| formula | case | theory | remark | log10 of the prefactor of the reaction from the adsorbed state in s⁻¹ (250 °C) | log10 of the rate constant of the reaction from the adsorbed state in s⁻¹ (250 °C) |
|---|---|---|---|---|---|
| amorphous SiO2 surface with an OH density of 4.1 nm⁻² | reaction O-[C8H11O2Si]* + HfCp(NMe2)3 → O-Hf(C5H5)(NMe2)2* + [C8H11O2Si]NMe2 (HfCp(NMe2)3 = (cyclopentadienyl)tris(dimethylamido)hafnium) at a full inhibitor layer of trimethoxy(phenyl)silane (bound by SiPh(OMe)3 + H* → SiC8H11O2* + CH4O; 2.1 per nm²), lateral cell area 1.45 nm², under 10 Pa of gas | transition-state theory on r2SCAN+rVV10 | not checked against measurements; one patch of a glass that a learned potential made; the slab has a lower form; with estimated vibrations | 8.6 | -15.4 |